Calculated properties

Compound	System	Functional	Average distance between the defect H and its 2 neighbouring Sc atoms in a supercell of 80 lattice sites sampled at a single k-point [Å]	net spin magnetic moment [μ_B]
C-type scandium oxide	complex formed by a missing O atom and a H interstitial (V_O–H_i), q = -1, point group C1	DFT-r2SCAN	1.978	0